formula, case, functional, remark, initial-state O 1s binding energy relative to the average for oxygen in the defect-free film [eV], initial-state oxygen 1s core-electron binding energy minus that of the same atom without the defect [eV]
amorphous InGaZnO4 of low density (5.53 g/cm³), "O atom (neighbours Ga at 1.80 Å (which has 4 O), Zn at 1.95 Å (4 O), In at 2.08 Å (3 O); 1.72 Å from the defect) at an O vacancy (charge 0; the missing O was bonded to 3 In and 1 Ga; nearest metals In at 2.2 Å, Ga at 2.2 Å, In at 2.4 Å, In at 2.8 Å and In at 3.0 Å)", r2SCAN, not checked against measurements; a learned potential made the glass; with the core hole its sign may differ, 0.39, 0.78